DFT results

| Compound | Space group | System | Method | Remark | Result |
|---|---|---|---|---|---|
| MgZnSi | P6̄2m, No. 189 | - | revTPSS | - | density of states within about 0.2 eV of the Fermi level 0.274 states/eV per atom |
| BaCa₃Pd | Pm3̄m, No. 221 | - | DFT-LDA | - | bulk modulus 28 GPa |
| Ge2BiSbS5 | Cm | - | MGGAC | - | hole mass (harmonic mean over directions) 0.512 m_e |
| CaB₂SiO₆ | R3̄, No. 148 | +1% (112̄0) biaxial strain | HSE06+BSE | - | binding energy of the lowest direct exciton 1.397 eV; energy of the lowest bright exciton 6.938 eV; refractive index at 589 nm with excitons 1.783 |
| Zr₃Al₃Si₂C₄ | P3̄m1, No. 164 | - | AM05 | - | volume 13 Å³/atom |
| RbIrS2 | P-3m1 | - | HSE06 hybrid DFT | doubtful: it includes the strain energy of another functional's geometry | formation energy -0.8 eV/atom |
| Cu₄ZnSn | F4̄3m, No. 216 | - | HSE06 hybrid DFT | - | density of states within about 0.2 eV of the Fermi level 0.151 states/eV per atom |
| La₃LuS₄ | Cmmm, No. 65 | - | r2SCAN+SOC | - | formation energy -2.3 eV/atom |